Simulation summary

interstitial O in amorphous In-Zn oxide (In:Zn = 1:5) (at a site where it rests at charge 0 as a peroxide ion, with O bonded to In at 2.19 Å, Zn at 2.32 Å, and O bonded to Zn at 1.99 Å, Zn at 2.02 Å, In at 2.34 Å, Fermi level at the conduction band minimum, against ½O2) was studied in DD-PBE0 (remark: a learned potential made the glass; not checked against measurements, and a related check on crystals missed; one site in one model), where its defect formation energy, q = -2 equals -1.92 eV.

cyclo[CCHCHCHCHCH] adsorbed on Ir(211) was studied in optB88-vdW//rev-vdW-DF2 (remark: the same calculation in rev-vdW-DF2 missed its lab check), where its ΔE<sub>form</sub> (ref. CH<sub>4</sub>(g) and H<sub>2</sub>(g)) equals 4.80 eV.

The neutral carbon vacancy (VC) in NbC in #225 was studied in optB86b-vdW on r2SCAN geometries (remark: not checked against measurements), where its formation energy with μ<sub>C</sub> = μ<sub>C</sub>(diamond) equals 0.12 eV.

Within optB88-vdW//rev-vdW-DF2, OSiO adsorbed on the Si-terminated CoSi<sub>2</sub>(111) surface (remark: the same calculation in rev-vdW-DF2 missed its lab check) is found to have a ΔE<sub>f</sub> (vs. H<sub>2</sub>O(g), SiH<sub>4</sub>(g), H<sub>2</sub>(g)) of -2.53 eV.

Within RPBE//rev-vdW-DF2, Mo((CH3)3CN)2(N(CH3)2)(NH) adsorbed on Mo/N-terminated β-Mo2N(001) (remark: the same calculation in rev-vdW-DF2 missed its lab check; the program warned about an electronic state) is found to have a formation energy referenced to solid Mo and gas-phase CH<sub>4</sub>, NH<sub>3</sub> and H<sub>2</sub> of 9.14 eV.

an As vacancy near the interface of Al<sub>2</sub>O<sub>3</sub> on cation-terminated In<sub>0.5</sub>Ga<sub>0.5</sub>As(001) (7.9 Å into the In0.5Ga0.5As from interface 2, the lower cation-terminated (001) face of In0.5Ga0.5As against Al2O3, at a site bonded to 2 Ga + 2 In, Fermi level at the VBM of In0.5Ga0.5As, against grey As) was studied in r²SCAN (remark: one site in one model; the defect moves or rebonds away from this site; not converged with the cell's size; not checked against measurements), where its formation energy (q = -3) equals 4.88 eV.

PH<sub>2</sub> adsorbed on the Si-terminated NiSi<sub>2</sub>(111) surface was studied in RPBE//rev-vdW-DF2 (remark: the same calculation in rev-vdW-DF2 missed its lab check), where its ΔE<sub>form</sub> (ref. PH<sub>3</sub>(g) and H<sub>2</sub>(g)) equals -0.39 eV.

Within HISS, amorphous InGaZnO<sub>4</sub> containing one interstitial O<sub>2</sub> molecule (averaged over sites adjacent to voids, E<sub>F</sub> at the CBM, relative to O<sub>2</sub> gas) (remark: a learned potential made the glass; not checked against measurements, and a related check on crystals missed; without dispersion) is found to have a defect formation energy, q = 0 of 0.94 eV, a defect formation energy, q = -1 of -0.36 eV and a defect formation energy, q = -2 of -1.16 eV.

Within RPBE//rev-vdW-DF2, AlF<sub>2</sub> on W(110) (remark: the same calculation in rev-vdW-DF2 missed its lab check) is found to have a formation energy relative to Al(s), HF(g) and H<sub>2</sub>(g) of -3.48 eV.

a Ge vacancy (V_Ge) near the interface of a coherent Si<sub>0.75</sub>Ge<sub>0.25</sub> film on Si(001) (4.9 Å into the Si0.75Ge0.25 from interface 1, at a site bonded to 1 Ge + 3 Si, Fermi level at the VBM of Si0.75Ge0.25, against Ge) was studied in HSE (remark: one site in one model; not checked against measurements), where its formation energy (q = +2) equals 4.10 eV, its formation energy (q = +1) equals 3.88 eV, its formation energy (q = 0) equals 3.72 eV, its formation energy (q = -1) equals 4.23 eV and its formation energy (q = -2) equals 4.95 eV.

Within r2SCAN+rVV10//rev-vdW-DF2, Ni(CH<sub>3</sub>CH(CH<sub>3</sub>)NCHCHNC(CH<sub>3</sub>)CH<sub>3</sub>) adsorbed on Ni/Si-terminated NiSi(111) (remark: the same calculation in rev-vdW-DF2 missed its lab check) is found to have a formation energy referenced to solid Ni and gas-phase CH<sub>4</sub>, NH<sub>3</sub> and H<sub>2</sub> of 6.04 eV.

Within r²SCAN, nitrogen incorporated in place of oxygen in an amorphous In-Zn-O network (In-to-Zn ratio of 1 to 3) (in place of an O atom that was bonded to Zn at 1.92 and 2.15 Å and In at 2.17 and 2.43 Å, Fermi level at the bottom of the conduction band, with 1/2 N<sub>2</sub> and 1/2 O<sub>2</sub> as references) (remark: a learned potential made the glass; not checked against measurements, and a related check on crystals missed; one site in one model; includes a lasting rearrangement of the glass) is found to have a defect formation energy, q = -1 of 4.04 eV.

Within DD-PBE0, Cl on O's site in amorphous In-Ga-Zn oxide (In:Ga:Zn = 2:1:2) (at an O site originally bonded to Zn at 1.88 Å, Ga at 2.07 Å, In at 2.16 Å, In at 2.34 Å, Fermi level at the conduction band minimum, against ½Cl2 and ½O2) (remark: a learned potential made the glass; not checked against measurements; one site in one model) is found to have a defect formation energy, q = +1 of 2.31 eV and a defect formation energy, q = -1 of 2.75 eV.

Ru(Me-amd) adsorbed on Ru(10-11) (Me-amd: N,N'-dimethylacetamidinate) was studied in optB88-vdW//rev-vdW-DF2 (remark: the same calculation in rev-vdW-DF2 missed its lab check), where its formation energy referenced to solid Ru and gas-phase CH<sub>4</sub>, NH<sub>3</sub> and H<sub>2</sub> equals 3.09 eV.

Within RPBE//rev-vdW-DF2, CH2CHC adsorbed on Al/Sc-terminated Al3Sc(111) (remark: the same calculation in rev-vdW-DF2 missed its lab check) is found to have a ΔE<sub>form</sub> (ref. CH<sub>4</sub>(g) and H<sub>2</sub>(g)) of 4.35 eV.

Mo((CH3)3CN)(N(CH3)2)2 adsorbed on Si-terminated Mo3Si(110) was studied in RPBE//rev-vdW-DF2 (remark: the same calculation in rev-vdW-DF2 missed its lab check), where its formation energy referenced to solid Mo and gas-phase CH<sub>4</sub>, NH<sub>3</sub> and H<sub>2</sub> equals 8.60 eV.

Mo(cyclo[C(CHCH3)CHCHCHCHCH])(PhEt) adsorbed on Mo(110) precovered with 4.6 CN per nm² (1.75 nm² cell, PhEt: ethylbenzene) was studied in rev-vdW-DF2 (remark: this method missed its lab check on clean surfaces), where its formation energy relative to Mo(s), CH<sub>4</sub>(g) and H<sub>2</sub>(g) equals 14.55 eV.

the CH<sub>2</sub>CCHC adsorbate on the Co/Si-terminated CoSi(100) facet was studied in optB88-vdW//rev-vdW-DF2 (remark: the same calculation in rev-vdW-DF2 missed its lab check), where its ΔE<sub>form</sub> (ref. CH<sub>4</sub>(g) and H<sub>2</sub>(g)) equals 4.87 eV.

CH2CCHC(CH2)O adsorbed on Si-terminated PtSi(011) (axes b < a < c) was studied in rev-vdW-DF2 (remark: this method missed its lab check), where its ΔE<sub>f</sub> (vs. CH<sub>4</sub>(g), H<sub>2</sub>O(g), H<sub>2</sub>(g)) equals 4.65 eV.

Within RPBE//rev-vdW-DF2, atomic H adsorbed on Rh(111) precovered with 12.7 H per nm² (1.57 nm² cell) (remark: the same calculation in rev-vdW-DF2 missed its lab check on clean surfaces) is found to have a ΔE<sub>f</sub> (vs. H<sub>2</sub>(g)) of -0.31 eV.

N_O in amorphous In-Ga-Zn-O (In:Ga:Zn = 2:2:1) (on a threefold O site with Ga (1.83, 1.87 Å) and In (2.19 Å) neighbors in the defect-free host, Fermi energy at the conduction band edge, with respect to ½N<sub>2</sub> and ½O<sub>2</sub>) was studied in HSE (remark: a learned potential made the glass; not checked against measurements, and a related check on crystals missed; a single hole may be bound too weakly; one site in one model), where its defect formation energy, q = 0 equals 5.06 eV.

Within RPBE//rev-vdW-DF2, Ta(HN(CH3)2)(N(CH3)2)(NH) adsorbed on N-terminated ε-TaN(10-11) (remark: the same calculation in rev-vdW-DF2 missed its lab check) is found to have a formation energy referenced to solid Ta and gas-phase CH<sub>4</sub>, NH<sub>3</sub> and H<sub>2</sub> of 2.50 eV.

Within r2SCAN+rVV10//rev-vdW-DF2, SiHCH<sub>3</sub> on Si-terminated tetragonal MoSi<sub>2</sub>(112) (remark: the same calculation in rev-vdW-DF2 missed its lab check) is found to have a ΔE<sub>f</sub> (vs. CH<sub>4</sub>(g), SiH<sub>4</sub>(g), H<sub>2</sub>(g)) of -0.47 eV.

Within RPBE//rev-vdW-DF2, CCC adsorbate on Ru/Si-terminated RuSi(110) in the CsCl structure (remark: the same calculation in rev-vdW-DF2 missed its lab check) is found to have a ΔE<sub>form</sub> (ref. CH<sub>4</sub>(g) and H<sub>2</sub>(g)) of 7.30 eV.